Simulation summary

| formula | space group | case | theory | Ag vacancy migration barrier along the lowest-energy path (HSE06) [eV] |
|---|---|---|---|---|
| Ag3SbS4 | Pmn21 | ion: Ag, by: vacancy, directions: 1 | HSE06 (on a learned potential's structures, which DFT didn't relax again where its forces were small, with any size correction from that potential's own relaxations, and in HSE06's lattice) | 0.37 |